First-principles data

Calculations on La<sub>4</sub>CuPdSn<sub>8</sub> (Cm) with MACE-MPA-0 (machine-learned potential) yield a speed of sound (shear waves, polycrystal) of 2.121 km/s and a Debye temperature from elastic constants of 233.8 K.

Calculations on Ba<sub>2</sub>Sr<sub>2</sub>O<sub>3</sub> (Cmm2) with AM05 yield a speed of sound (shear waves, polycrystal) of 1.654 km/s and a Debye temperature from elastic constants of 182.6 K.

Calculations on Au<sub>4</sub>In<sub>4</sub>Te<sub>7</sub>Se (Cm) with MACE-MPA-0+D3(BJ) (machine-learned potential) yield a speed of sound (shear waves, polycrystal) of 1.234 km/s and a Debye temperature from elastic constants of 129.1 K.

With MACE-MPA-0 (machine-learned potential), we obtain for Y<sub>5</sub>TaNbO<sub>12</sub> (C2) a speed of sound (shear waves, polycrystal) of 3.228 km/s and a Debye temperature from elastic constants of 449.2 K.

Calculations on BaRhTeO6 (P312) with PBEsol yield a speed of sound (shear waves, polycrystal) of 2.507 km/s and a Debye temperature from elastic constants of 338.6 K.

With PET-OMat-S (machine-learned potential), we obtain for Ba<sub>3</sub>SrIr<sub>8</sub>Cu<sub>2</sub>Sb<sub>6</sub> (Fmm2) a speed of sound (shear waves, polycrystal) of 1.843 km/s and a Debye temperature from elastic constants of 219.6 K.

Calculations on MgCd<sub>5</sub>Y<sub>3</sub>Ag<sub>3</sub> (Imm2) with r²SCAN yield a speed of sound (shear waves, polycrystal) of 1.809 km/s and a Debye temperature from elastic constants of 217.0 K.

With PBEsol, we obtain for ZnGePAs (Cc) a speed of sound (shear waves, polycrystal) of 3.070 km/s and a Debye temperature from elastic constants of 367.9 K.

With PET-OMat-S (machine-learned potential), we obtain for YLuCu<sub>2</sub>C<sub>2</sub> (Fmmm) a speed of sound (shear waves, polycrystal) of 2.812 km/s and a Debye temperature from elastic constants of 374.7 K.

Calculations on Zr<sub>3</sub>TiAu<sub>4</sub>In<sub>8</sub> (I4/mmm) with SevenNet-0 (machine-learned potential) yield a speed of sound (shear waves, polycrystal) of 1.162 km/s and a Debye temperature from elastic constants of 142.4 K.

Calculations on Nb<sub>2</sub>Mo<sub>2</sub>WAl (Cm) with PET-OMat-S (machine-learned potential) yield a speed of sound (shear waves, polycrystal) of 2.521 km/s and a Debye temperature from elastic constants of 330.7 K.

With PBEsol, we obtain for NaGe<sub>6</sub> (Cmcm) a speed of sound (shear waves, polycrystal) of 1.836 km/s and a Debye temperature from elastic constants of 219.1 K.

Calculations on Be<sub>3</sub>ZnTeS<sub>3</sub> (R3m) with PET-MAD-S 1.6 (machine-learned potential) yield a speed of sound (shear waves, polycrystal) of 3.609 km/s and a Debye temperature from elastic constants of 458.7 K.

Calculations on Rb2VCl4Br2 (I4/mmm) with PBEsol yield a speed of sound (shear waves, polycrystal) of 1.356 km/s and a Debye temperature from elastic constants of 148.9 K.

With MACE-MPA-0 (machine-learned potential), we obtain for Pt6Al3In5Si (R3) a speed of sound (shear waves, polycrystal) of 1.630 km/s and a Debye temperature from elastic constants of 206.4 K.

Calculations on Hf<sub>5</sub>ZrAlAs<sub>2</sub> (Amm2) with PET-OMat-S (machine-learned potential) yield a speed of sound (shear waves, polycrystal) of 2.322 km/s and a Debye temperature from elastic constants of 285.3 K.